TaNbO5 in Cm by PBE+D3 -> volume 14.0 Å³/atom
epsilon-NiIn in P6/mmm by PBEsol -> resistivity at 300 K 8.0 μΩ cm
KCaIrH6 in P3m1 by r²SCAN -> volume 13.2 Å³/atom
Nb6HgIn in Pm-3 by r²SCAN -> calculated band gap 0.00 eV
LiPdAlSi in F-43m by r²SCAN -> mean absorption of a small sphere in water from 700 to 1350 nm 6.2 μm² per μm³, mean absorption of a small sphere in water from 400 to 700 nm 8.9 μm² per μm³
AlC2O3 in C2/m by r²SCAN+rVV10 -> lowest optical vibration at Γ 146 cm⁻¹, highest vibration at Γ, with the longitudinal shift 1833 cm⁻¹
YBrCl4 in P2_1, species: Cl2, start: crystal by r²SCAN+rVV10 -> mass that the first step gives off as Cl2 11.4 %
Cs4RbAu2Cl3 in P4/mmm by r²SCAN+rVV10 -> magnetic moment 0.00 μB/atom
Ga2B4O9 in C2/m by r²SCAN -> volume 11.0 Å³/atom
SrPt2Ge2 in I4/mmm by r²SCAN, for the best-conducting or the mean polarisation -> energy of the lowest plasmon for the best-conducting or the mean polarisation 14.32 eV
Mg8H15F in Cm by HSE06 -> calculated least direct gap 5.75 eV, density 1.02 g/cm³, energy above competing phases 49 meV/atom
LiScPdPt in F-43m by PBEsol -> formation energy -0.84 eV/atom
SrThO2Te in Cmcm by HSE06 -> calculated least direct gap 2.89 eV, density 7.21 g/cm³
TbPd2P2 in P-3m1 by r²SCAN -> volume 17.9 Å³/atom
lithium bismuthate in R3c, temperature: 300 by r²SCAN -> lattice thermal conductivity in its best direction at 300 K by the Boltzmann equation in r2SCAN 12.03 W/(m K), lattice thermal conductivity in its worst direction at 300 K by the Boltzmann equation in r2SCAN 8.78 W/(m K), ratio of the best direction's lattice thermal conductivity to the worst's at 300 K by the Boltzmann equation in r2SCAN 1.37, mean lattice thermal conductivity with one isotope of each element at 300 K by the Boltzmann equation in r2SCAN 9.89 W/(m K), mean width of the phonons, as a share of their frequency, in r2SCAN at 300 K 1.9 %, share of the lattice thermal conductivity that is tunnelling between modes at 300 K by the Boltzmann equation in r2SCAN 3 %
half-Heusler LiAuSb by r²SCAN+rVV10 -> density 8.67 g/cm³, energy above competing phases -74 meV/atom, cohesive energy 3.21 eV/atom, states at Fermi level 0.37 per eV per atom
iodine monochloride in Aem2 by r²SCAN+rVV10 -> density 4.02 g/cm³, energy above competing phases 43 meV/atom, cohesive energy 1.59 eV/atom [lab value: ICl (P21/c): density = 3.86 g/cm³ (293 K, approximate)]
NaP5 in P2_1/m by DD-r²SCANH -> calculated band gap 1.66 eV
NbPd2 in Immm by r²SCAN -> magnetic moment 0.00 μB/atom
LiBa4Ta3O12 in R3m by r²SCAN -> highest vibration at Γ, without the longitudinal shift 819 cm⁻¹, strongest Raman line between 120 and 400 cm⁻¹ 269 cm⁻¹, scattering efficiency of the strongest Raman line between 120 and 400 cm⁻¹ 89.6 10⁻⁹ per cm and steradian, scattering efficiency of all the Raman lines between 120 and 400 cm⁻¹, longitudinal ones aside 395.2 10⁻⁹ per cm and steradian, share of the strongest Raman line between 120 and 400 cm⁻¹ in the spectrum's area 7 %
Rb6TlPb8 in R-3 by r²SCAN -> volume 46.2 Å³/atom
cuprite-type palladium(I) oxide by r²SCAN -> magnetic moment 0.00 μB/atom
Lu7Ru2Te2 in Imm2 by r²SCAN+rVV10 -> spin polarisation of the current, negative for the minority spin -6 %, root-mean-square Fermi velocity 2.29 10⁵ m/s, lowest plasma frequency of any direction 1.27 eV, resistivity times mean free path 45.6 10⁻¹⁶ Ω m², resistivity times mean free path, along the best axis 39.4 10⁻¹⁶ Ω m², resistivity times mean free path, along the worst axis 66.7 10⁻¹⁶ Ω m²
niobium dioxide chloride in P2_1/m by HSE06+D3 -> volume 17.9 Å³/atom